{"compound": "Pd2Pt8Ge", "space_group": "#12", "method": "r2SCAN meta-GGA", "Pd-4d N(E_F) per eV per Pd atom": 0.97, "Pt-5d N(E_F) per eV per Pt atom": 1.11, "Ge-4s N(E_F) per eV per Ge atom": 0.098, "Ge-4p N(E_F) per eV per Ge atom": 0.14}
{"compound": "CuHgInTe3", "space_group": "Cm", "method": "r2SCAN+rVV10", "Cu-3d N(E_F) per eV per Cu atom": 0.002, "Hg-5d N(E_F) per eV per Hg atom": 0.00, "In-5s N(E_F) per eV per In atom": 0.00, "In-5p N(E_F) per eV per In atom": 0.00, "Te-5s N(E_F) per eV per Te atom": 0.00, "Te-5p N(E_F) per eV per Te atom": 0.002}
{"compound": "Sc2Ru3Ga5", "space_group": "#15", "method": "r2SCAN meta-GGA", "Sc-3d N(E_F) per eV per Sc atom": 0.51, "Ru-4d N(E_F) per eV per Ru atom": 0.66, "Ga-4s N(E_F) per eV per Ga atom": 0.037, "Ga-4p N(E_F) per eV per Ga atom": 0.22}
{"compound": "SrAu5Ge2", "space_group": "#71", "method": "r2SCAN meta-GGA", "Sr-4d N(E_F) per eV per Sr atom": 0.29, "Au-5d N(E_F) per eV per Au atom": 0.085, "Ge-4s N(E_F) per eV per Ge atom": 0.062, "Ge-4p N(E_F) per eV per Ge atom": 0.41}